According to TASK, H at an interstitial site near the interface between (001)-oriented bixbyite In2O3 and an amorphous Al2O3 overlayer (0.9 Å into the bixbyite In2O3 from interface 1, bonded to 1 O at charge +1, bonded to 1 Al + 1 In at charge -1) (remark: one site in one model; a metastable level in HSE06; the same calculation in HSE06 missed its lab check) has a transition level above valence band of bixbyite In2O3 (0/-1) of 1.35 eV.